Crystal, Symmetry, System, Functional, Result
HgBe4SSe4, "Imm2, orthorhombic", -, r2SCANh, "theoretical direct gap E_g,dir 2.646 eV"
InGa2AsSb2, "Cm, monoclinic", +2.4% uniaxial strain along [100], LDA, strain energy 4.637 meV per atom; uniaxial tensile stress (negative in compression) 2.232 GPa